At the SCAN level, PtRh₂MgB (space group P4/mmm) shows a density of states within about 0.2 eV of the Fermi level of 0.655 states/eV per atom.

According to r²SCAN, Fe7Al2 (space group P-3m1) has a density of states within about 0.2 eV of the Fermi level of 0.495 states/eV per atom, a spin polarisation near the Fermi level of -40.35 % and a largest spin moment on one atom of 2.663 μB.

According to SCAN, Sn2CuIn (space group P4/mmm) has a density of states within about 0.2 eV of the Fermi level of 0.402 states/eV per atom.

At the r²SCAN+SOC level, Zr4Si2CN (space group P-3m1) shows a density of states within about 0.2 eV of the Fermi level of 0.364 states/eV per atom.

When unstrained MnAlGe (Cu2Sb type, P4/nmm) is measured, the ordered moment is 1.7 μB (for Mn, M(I) site). According to PBEsol+SOC, Cu2Sb-type manganese aluminum germanide (+1% uniaxial strain along [001]) has a density of states within about 0.2 eV of the Fermi level of 0.429 states/eV per atom, a largest spin moment on one atom of 2.161 μB and a largest orbital moment on one atom, in size of 0.023 μB.

At the AM05 level, ZnV₂N (space group P6₃/mmc) (on the lattice of Ti2ZnN) shows a density of states within about 0.2 eV of the Fermi level of 0.682 states/eV per atom.

At the LDA level, SnVS₂Se₂ (space group P-3m1) (-1% biaxial strain in the (0001) plane) shows a density of states within about 0.2 eV of the Fermi level of 0.345 states/eV per atom, a spin polarisation near the Fermi level of 46.92 % and a largest spin moment on one atom of 1.012 μB.

According to PBEsol, CaLaZn4 (space group F-43m) has a density of states within about 0.2 eV of the Fermi level of 0.513 states/eV per atom, a shear modulus (Hill average) of 33.97 GPa, a Young's modulus (Hill average) of 85.62 GPa, an elastic constant C11 of 98.67 GPa, an elastic constant C12 of 39.98 GPa and an elastic constant C44 of 37.45 GPa.